First-principles data

| Crystal | Space group | Case | Functional | Remark | Lowest plasmon energy for the most conductive or the average polarisation [eV] |
|---|---|---|---|---|---|
| Li2Tl2In | I4/mmm | - | r2SCAN, for the best-conducting or the mean polarisation | - | 10.48 |
| rhombohedral BaCaAc2Te4 | R-3m, No. 166 | - | r2SCAN+rVV10, for the best-conducting or the mean polarisation | - | 1.61 |
| orthorhombic Li3Ba2BiTe3 | Pmm2, No. 25 | - | r2SCAN+rVV10, for the best-conducting or the mean polarisation | - | 1.99 |
| niggliite (PtSn) | - | - | r2SCAN, for the best-conducting or the mean polarisation | - | 15.00 |
| orthorhombic CaAuCd | Pnma, No. 62 | - | r2SCAN, for the best-conducting or the mean polarisation | above a zero of ε1 at 4.42 eV that is too damped to count | 8.11 |
| PaWBeB | P212121 | wavelength: 633, thickness: 10 | r2SCAN, for the best-conducting or the mean polarisation | - | 17.84 |
| tetragonal KGa2Sn2 | I4/mmm, No. 139 | - | r2SCAN, for the best-conducting or the mean polarisation | above a zero of ε1 at 2.08 eV that is too damped to count | 11.95 |
| tetragonal Li7TlSe2 | I4/mmm, No. 139 | wavelength: 633, thickness: 10 | PBE, for the best-conducting or the mean polarisation | - | 1.49 |
| TiMo2AlC2 | P63/mmc | wavelength: 633, thickness: 10 | PBEsol, for the best-conducting or the mean polarisation | above a zero of ε1 at 0.80 eV that is too damped to count | 22.90 |
| orthorhombic RbSrRh4As4 | Cmmm, No. 65 | - | r2SCAN, for the best-conducting or the mean polarisation | - | 15.08 |
| Sr3CaTl2N2 | Amm2 | - | r2SCAN, for the best-conducting or the mean polarisation | - | 10.30 |
| tetragonal SrPt2Ge2 | P4/nmm, No. 129 | - | r2SCAN, for the best-conducting or the mean polarisation | - | 14.31 |